DFT results

[LDA] ScBiAs2Se4Te2 (Cm) (remark: doubtful: it includes the strain energy of another functional's geometry): energy of mixing from ScAs3Se4Te2 and ScBi3Se4Te2 in the Cm structure = -8.808 meV/atom